Calculated properties

β-ZrF<sub>4</sub>(100) carrying one extra ZrF<sub>4</sub> formula unit, ligand transfer F* + NbCl5 → Cl* + NbFCl4, which hands Cl to the added Zr atom (originally bonded to 6 F), 1.54 nm² cell; rev-vdW-DF2//r²SCAN+rVV10 (remark: r2SCAN+rVV10 missed its lab check on barriers; a higher saddle may lie on the way; a lower path may exist); intrinsic activation energy (relative to the adsorbed reactant) 0.23 eV; saddle-point energy relative to the separated reactants -0.45 eV; activation energy of the reverse reaction, measured from the adsorbed products 0.37 eV; effective barrier including desorption, defined as the largest rise from any state to a later state 0.90 eV
SiO<sub>2</sub> on strained Si<sub>0.75</sub>Ge<sub>0.25</sub>(001) lattice-matched in plane to Si, O atom (bonded to 2 Si at 1.64 to 1.66 Å with an angle of 161°; 2.6 Å from the defect's centre; 2.9 Å into the amorphous SiO2 from the interface) at an O vacancy (charge 0; 2.2 Å into the amorphous SiO2 from the interface) in a stack; PBEsol ΔSCF on HSE06 geometries (remark: atoms' shifts narrowly missed their lab check; one small model of the interface; the alloy is an ordered stand-in); O 1s core-electron binding energy shift (ΔCEBE), zeroed at the interior average of the amorphous SiO<sub>2</sub> film without the defect -0.24 eV; initial-state O 1s CLS vs. the mean line of the defect-free a-SiO<sub>2</sub> interior 0.22 eV; screening contribution to the O 1s binding-energy shift with respect to the average inside the a-SiO<sub>2</sub> without the defect -0.46 eV
interfacial Mg in the Ru(0001)/β-Si<sub>3</sub>N<sub>4</sub>(0001) coincidence-lattice supercell, most stable site, one solute atom per 1.58 nm², matched at 25:3 surface cells, rotated by 30°, Si3N4 strained by 2.6% and 2.6%; DFT (r2SCAN) (remark: an idealized interface, with no sites tried inside the Si3N4); Hirshfeld magnetic moment of the Mg solute 0.00 Bohr magnetons
gas-phase dissociative electron attachment e⁻ + Sb(SMe)3 → Sb(SMe)2⁻ + SMe; ωB97M-V//ωB97X-D3(BJ) (remark: not checked against measurements); E<sub>th</sub> (thermochemical, 0 K) 0.61 eV
hydroxylated α-Al<sub>2</sub>O<sub>3</sub>(0001) slab bearing 15.3 bridging OH per square nanometer of surface, band of the O-H stretch of hydrogen-bonded OH bonded to two Al (2 modes per cell) at the reacting site before the step O-H* + (O)2HfCl2* → (O)3HfCl* + HCl (earlier: HfCl4 binds at O-H and loses Cl as HCl, then the grafted group loses Cl as HCl to another O-H), 1.4 nm² cell; r²SCAN+rVV10 (remark: not checked against measurements); infrared intensity per cell for polarization perpendicular to the surface 98 km/mol
rhombohedral BaTiO<sub>3</sub>, Ca dopant on a Ti site (CaTi); r²SCAN with HSE06 band edges (remark: the host's gap is unsure; the carriers probably lie mostly on the host's atoms); transition level (0/2-) above E<sub>v</sub> 0.71 eV; transition level (0/2-) below E<sub>c</sub> 3.25 eV
HfZrO4 (Pc), Al on Hf's site next to W on Hf's site, polar orthorhombic phase, Hf and Zr in alternate (001) planes, charge +1, atom: W with 7 O at 1.84 to 2.24 Å, part of the defect; r²SCAN ΔSCF (remark: such values missed their lab check, which had only other elements); W 4f binding energy minus that of tungsten substituting for hafnium in charge state +2 -0.32 eV; W 4f BE shift due to initial-state effects, relative to the W-on-Hf defect at q = +2 -0.35 eV; final-state contribution to the W 4f core-level shift relative to W on the Hf site in charge state +2 0.03 eV
am-In<sub>2</sub>O<sub>3</sub>, O atom (bonded to 4 In; 2.72 Å from the defect) at interstitial H (charge -1; as H on metal; nearest metals In at 2.1 Å, In at 2.2 Å, In at 2.4 Å, In at 2.5 Å and In at 3.2 Å); DFT (r2SCAN) (remark: such values missed their lab check; a learned potential made the glass; usually not the lowest form at this charge; includes a lasting rearrangement of the glass); ¹⁷O C_Q 1.95 MHz; quadrupolar asymmetry 0.89
MgO (Fm-3m, #225), Ga–H complex (Ga<sub>Mg</sub>–H<sub>i</sub>), charge 0, atom: Ga with 1 H at 1.46 Å and 3 O at 1.93 Å, part of the defect; PBEsol ΔSCF on r²SCAN geometries (remark: such values missed their lab check, which had only other elements); Ga 2p binding energy minus that of gallium substituting for magnesium in charge state +1 -0.86 eV
Ru (P6<sub>3</sub>/mmc, #194), pair of carbon and oxygen interstitials, 96-site supercell, 2.46 Å apart, sharing 2 host neighbours, C beside 6 Ru, O beside 4 Ru; DFT (r2SCAN) (remark: not checked against measurements; may not be converged with the cell's size); pair binding energy (positive when binding is favorable) -0.257 eV
amorphous In-Ga-Zn-O (In:Ga:Zn = 2:1:1), In atom (bonded to 6 O; to 5 O without the defect; 3.45 Å from the defect) at interstitial H (charge -1; as a hydroxyl; nearest metals Zn at 2.6 Å, In at 2.7 Å, In at 3.0 Å, In at 3.1 Å and In at 3.1 Å); DFT (r2SCAN) (remark: such values missed their lab check, which had only other elements; a learned potential made the glass; metals trap two of the electrons, and in HSE06 such forms are almost never as stable as charge +1; includes a lasting rearrangement of the glass); indium-115 quadrupolar coupling C_Q 193 MHz; quadrupolar asymmetry 0.85
F-terminated Si(110) (one F per surface Si atom), etch step F2(g) → F (on the site's own Si and its neighbour Si) + F (on the site's own Si), with the surface's Si-Si (the named bond) parted (the first reaction of F2 near the Si-Si chain bond of (*Si)(*SiF)SiF2; once the site has reacted with 1 F2), 1.25 nm² cell; HSE06-D3(BJ)//r²SCAN+rVV10 (remark: its k-points omit Γ, so the gap may be too wide); calculated HOMO–LUMO gap of the thin slab before the step, including surface states 2.45 eV; vacuum-referenced highest occupied eigenvalue of the slab prior to the step -7.45 eV; energy of the lowest unoccupied state of the initial slab, referenced to vacuum -4.99 eV; calculated electronic gap of the thin slab model with surface-bound products, counting surface states 2.44 eV